We ran DFT-LDA on In₅N₂AsSb₂ in R3m, No. 160 and found that its DOS near EF (about ±0.2 eV) is 0.205 states/eV per atom.
Experimentally, unstrained PbTe (rocksalt, Fm-3m) has a smallest direct gap of 0.32 eV (300 K). We ran revTPSS on lead telluride (PbTe) in P6₃/mmc, No. 194 (+2.4% biaxial strain in the (11-20) plane, other dimensions held) and found that its computed smallest direct gap is 0.375 eV.
When Rb2MnCl5Br in I4mm is calculated with SCAN+rVV10, the magnetic moment is 0.33 μB per atom.
We ran r2SCAN meta-GGA on ScHf₄Ti in Amm2, No. 38 and found that its DOS near EF (about ±0.4 eV) is 0.828 states/eV per atom, its highest zone-center phonon frequency of the computed cell is 230.3 cm⁻¹ and its ΔE_mix vs. P6̄2m ScTi₅ and P6̄2m ScHf₅ is 16.50 meV/atom.
When TiZn₂Sb in I4̄m2, No. 119 is calculated with MACE-MPA-0 (machine-learned potential), the GH is 59.13 GPa, the Hill Young's modulus EH is 148.9 GPa, the elastic constant C11 is 169.5 GPa, the elastic constant C12 is 97.14 GPa, the elastic constant C13 is 53.47 GPa and the elastic constant C33 is 184.0 GPa.
When Li2Mg2InGaO6 in C2 is calculated with rev-vdW-DF2 (remark: doubtful: it includes the strain energy of another functional's geometry), the heat of formation is -2.31 eV atom⁻¹.
When Mo5PtAl2 in P-4m2 (on the lattice of Mo5CuAl2) is calculated with vdW-DF2, the DOS near EF (about ±0.2 eV) is 0.760 states/eV per atom.
When MgIr₂Al₃ in P4/mmm, No. 123 is calculated with MACE-MPA-0 (machine-learned potential), the GH is 56.43 GPa, the Hill Young's modulus EH is 146.7 GPa, the elastic constant C11 is 256.5 GPa, the elastic constant C12 is 85.49 GPa, the elastic constant C13 is 84.01 GPa and the elastic constant C33 is 134.4 GPa.
We ran PET-OMat-S (machine-learned potential) on BaSrCdAs2 in Cmc21 (-3% biaxial strain in the (001) plane) and found that its ΔE vs. the undeformed cell is 13.99 meV/atom and its average in-plane stress (tensile positive) is -2.447 GPa.
When Au₃NbSe₂Te₂ in Cmm2, No. 35 (on the lattice of Ag3NbSe2Te2) is calculated with HSE06 hybrid DFT, the computed smallest direct gap is 1.934 eV.
When GeSiC in P3m1, No. 156 (-2% uniaxial strain along [0001]) is calculated with r2SCAN meta-GGA (remark: doubtful), the ΔE vs. the undeformed cell is 5.000 meV/atom.
We ran vdW-DF2 on Y2AsN in P4/mmm (remark: doubtful: the cell and its end members may not have kept one structure) and found that its ΔE_mix vs. Fm3̄m YN and Fm3̄m YAs is 452.6 meV/atom.
When rutile-type calcium bromide in P4₂/mnm, No. 136 is calculated with WC, the computed Eg is 4.12 eV.
We ran r2SCAN meta-GGA on InBP₂ in R3m, No. 160 (+2.4% uniaxial strain along [1-100]) and found that its mean atomic volume is 18.5 A^3/atom.
We ran DFT (PBEsol) on Zn₉Al₂Ga in P1̄, No. 2 and found that its mean bond length at the Ga site for 12-fold coordination is 2.783 angstrom.
When BaAu2Ga2 in I4/mmm (+0.75% uniaxial strain along [001]) is calculated with HSE12, the computed Eg is 0.00 eV.
When MgBePH in P3m1, No. 156 is calculated with r2SCAN meta-GGA (remark: without LO-TO splitting), the maximum zone-center phonon frequency (no LO-TO splitting) is 1531 cm⁻¹.
We ran MACE-MPA-0 (machine-learned potential) on Sr₂CaTe₃ in P3̄m1, No. 164 (remark: without LO-TO splitting) and found that its maximum zone-center phonon frequency (no LO-TO splitting) is 189 cm⁻¹.
When ZrCu₂Ga₂ in I4/mmm, No. 139 is calculated with r2SCAN meta-GGA, the crystallographic density Dx is 7.729 g/cm³, the mean NN distance is 2.493 angstrom, the lattice parameter a is 3.862 angstrom, the cell length c is 10.31 angstrom and the average distance from the Ga site to its 5 nearest neighbors is 2.378 angstrom.
We ran rVV10 on ordered AgBr₀.₅I₁.₅ in Pm, No. 6 and found that its DOS near EF (about ±0.4 eV) is 0.630 states/eV per atom and its highest zone-center phonon frequency of the computed cell is 152.8 cm⁻¹.
We ran r2SCAN meta-GGA on K₂BaMoWO₈ in R3m, No. 160 (remark: doubtful) and found that its direction-averaged hole mass mh (harmonic mean) is 4.176 mₑ.
We ran DFT (PBEsol) on SnHg₂ZnS₄ in I4̄2m, No. 121 and found that its direction-averaged hole mass mh (harmonic mean) is 0.593 mₑ.
We ran DFT (PBEsol) on Rb₂LiTeH in P4/mmm, No. 123 and found that its computed smallest direct gap is 1.469 eV.
When LaNbO4 (C2/c) is measured, the static permittivity is 20 (ceramic, microwave frequency). We ran DFT (PBEsol) on tetragonal lanthanum niobate and found that its static dielectric constant κ is 18.2.
When Ta3Al2Si4 in C2 is calculated with PET-MAD-S 1.6 (machine-learned potential), the heat of formation is -0.40 eV atom⁻¹.
We ran DFT (PBEsol) on Li2SiF6 in P-31m and found that its static dielectric constant κ is 7.5.
We ran TASK on ordered Mg₀.₅Hg₀.₅Te₀.₂₅Se₀.₇₅ in Cm, No. 8 (remark: doubtful) and found that its direction-averaged hole mass mh (harmonic mean) is 0.417 mₑ.
We ran HSE06+D3(BJ) on SbS₂ in P2₁, No. 4 (on the lattice of AsS2) and found that its computed Eg is 1.41 eV.
When K₂Cd₂OSe₂ in C2/m, No. 12 (-1.5% biaxial strain in the (010) plane) is calculated with GW (G0W0 from r2SCAN), the computed smallest direct gap is 2.675 eV.
When B1 aluminum nitride (-1.2% biaxial strain in the (001) plane) is calculated with WC, the ΔE vs. the undeformed cell is 4.029 meV/atom and the average in-plane stress (tensile positive) is -6.389 GPa.
When Heusler ScPd₂Sn (+2% uniaxial strain along [001]) is calculated with SCAN+rVV10, the DOS near EF (about ±0.2 eV) is 0.434 states/eV per atom, the ⟨vF⟩ is 5.371 10⁵ m/s, the ΔE vs. the undeformed cell is 0.807 meV/atom and the σ (uniaxial, tension positive) is 0.735 GPa.
When Sc₄Zr in I4/m, No. 87 is calculated with DFT (PBEsol), the resistivity ρ at 300 K is 69.3 μΩ-cm.